At the LDA level, Zr4AgZn in P4/mmm shows a N(E) within ~0.4 eV of EF of 0.818 states/eV per atom.
At the rVV10 level, Sn4S3SeTe4 in P3m1 shows a N(E) within ~0.4 eV of EF of 0.491 states/eV per atom.
At the r2SCAN level, Se substituting for S in MgSc3S in Pm-3m (25% Se) shows a N(E) within ~0.4 eV of EF of 0.772 states/eV per atom.
At the SG4 level, Ti3TaAl2C2 in P3m1 shows a N(E) within ~0.4 eV of EF of 0.371 states/eV per atom.
At the r2SCAN level, Ta replacing Zr (site 3 of 3) in Zr5Ru6Al in C2/m (substituted fraction x = 1/10) shows a N(E) within ~0.4 eV of EF of 0.228 states/eV per atom.
According to PBEsol, a neutral Ga-on-P antisite defect (site 1 of 2) in Ga3Al3N4P2 in P3m1 (36-atom supercell) has a N(E) within ~0.4 eV of EF of 0.095 states/eV per atom.
At the r2SCAN level, a neutral Zr vacancy in Zr3InB in Pm-3m (35-atom supercell) shows a N(E) within ~0.4 eV of EF of 0.538 states/eV per atom.
At the HSE12s level, Bi replacing Si (next to 3 Co, 5 Hf and 1 Si) in Hf2CoSi2 in C2/m (substituted fraction x = 1/12) shows a N(E) within ~0.4 eV of EF of 0.402 states/eV per atom.
At the r2SCAN+SOC level, a neutral Zr vacancy in ScZrSi in P-62m (27-atom supercell) shows a N(E) within ~0.4 eV of EF of 0.888 states/eV per atom.
According to HSE06, SrAg2GaSn in I4mm has a N(E) within ~0.4 eV of EF of 0.363 states/eV per atom.
At the r2SCAN+SOC level, Br replacing Cl (3-fold site) in K4W2OCl10 in Fmmm (substituted fraction x = 1/20) shows a N(E) within ~0.4 eV of EF of 0.519 states/eV per atom.
At the TM level, Mg2PdAu4Zn in P4/mmm shows a N(E) within ~0.4 eV of EF of 0.310 states/eV per atom.
At the r2SCAN+SOC level, a neutral Nb-on-Ru antisite defect (next to 4 Al, 3 Nb and 1 Ti) in Ti2NbRu6Al3 in P-3m1 (36-atom supercell) shows a N(E) within ~0.4 eV of EF of 0.525 states/eV per atom.
According to LAK, Ca6PdSb2 in P-62m has a N(E) within ~0.4 eV of EF of 0.536 states/eV per atom.
According to PBEsol, a neutral Hf-on-Zn antisite (site 1 of 3) in HfPd6Zn5 in Cmmm (36-atom cell) has a N(E) within ~0.4 eV of EF of 0.400 states/eV per atom.
At the TASK level, Mo replacing W (site 4 of 5) in V2W5C2N5 in P3m1 (6.67% Mo doping) shows a N(E) within ~0.4 eV of EF of 0.307 states/eV per atom.
According to TM, Ba replacing Sr in Sr2TiPd3As4 in P-4m2 (25% Ba doping) has a N(E) within ~0.4 eV of EF of 0.504 states/eV per atom.
According to r2SCAN-L, P substituting for As in ScPd4As2 in P42/mnm (1 in 8) has a N(E) within ~0.4 eV of EF of 0.574 states/eV per atom.
At the PBEsol level, a neutral Zr vacancy in ZrPd2 in I4/mmm (27-atom supercell) shows a N(E) within ~0.4 eV of EF of 0.616 states/eV per atom.
At the LAK level, Mg3CdB8 in P6/mmm shows a N(E) within ~0.4 eV of EF of 0.197 states/eV per atom.
At the PBEsol level, Pb replacing Mn in Heusler MnCo2Sn (substituted fraction x = 1/8) shows a N(E) within ~0.4 eV of EF of 0.456 states/eV per atom, a spin polarization near the Fermi level of 36.65 %, a total spin magnetic moment of the cell of 37.12 Bohr magnetons and a largest local spin magnetic moment μ_spin of 3.253 Bohr magnetons.
According to r2SCAN+rVV10, the neutral Ca self-interstitial in CaCoGa4 in P2_1/m (24-atom supercell) has a N(E) within ~0.4 eV of EF of 0.395 states/eV per atom.
At the r2SCAN level, NbPt3 in Pmmn shows a N(E) within ~0.4 eV of EF of 0.555 states/eV per atom.
According to MS-PBEl, a neutral O interstitial defect in Hf4NbCN4 in Cm (30-atom supercell) has a N(E) within ~0.4 eV of EF of 0.254 states/eV per atom.
According to PBEsol, Ru substituting for Ni in Ni3Si in Pm-3m (1 in 24) has a N(E) within ~0.4 eV of EF of 0.739 states/eV per atom.
At the rSCAN level, Pt2SSeTe2 in P-3m1 shows a N(E) within ~0.4 eV of EF of 0.384 states/eV per atom.
According to r2SCAN, W replacing Sc in ScHCl in R-3m (substituted fraction x = 1/8) has a N(E) within ~0.4 eV of EF of 0.325 states/eV per atom.
At the HSE06 level, a neutral C vacancy in Si3CSn2 in Cm (36-atom supercell) shows a N(E) within ~0.4 eV of EF of 0.104 states/eV per atom.
According to BEEF-vdW, a neutral Nb vacancy in Nb2CrMn in P4/mmm (32-atom supercell) has a N(E) within ~0.4 eV of EF of 1.048 states/eV per atom.
At the TM level, LaNi2Al3 in P6/mmm shows a N(E) within ~0.4 eV of EF of 0.654 states/eV per atom.
According to r2SCAN, a neutral Sc vacancy in ScNbGe in I4/mmm (30-atom supercell) has a N(E) within ~0.4 eV of EF of 0.760 states/eV per atom.
According to HISS, YScPd in P31m has a N(E) within ~0.4 eV of EF of 0.788 states/eV per atom.